Calculated properties

r²SCAN gives calcium indium sulfide (space group Imma, #74) a band gap Eg neglecting spin-orbit coupling (r2SCAN) of 0.88 eV. Measurements on CaIn2S4 (Fd-3m) find a band gap of 1.98 eV.